Simulation summary

* tetragonal Zn₅Cu (No. 123): MACE-MPA-0 (machine-learned potential) frequency of the lowest Γ-point optical mode (negative values denote imaginary frequencies) 45.35 cm-1
* hexagonal palladium sulfide (PdS) (No. 194), -2% (0001) biaxial strain: DFT (r2SCAN) frequency of the lowest Γ-point optical mode (negative values denote imaginary frequencies) 96.56 cm-1
* SrZnBiH (P3m1): DFT (r2SCAN) frequency of the lowest Γ-point optical mode (negative values denote imaginary frequencies) 95.25 cm-1
* tetragonal Pt₄Co₄Ga (No. 139): DFT (PBEsol) frequency of the lowest Γ-point optical mode (negative values denote imaginary frequencies) 91.31 cm-1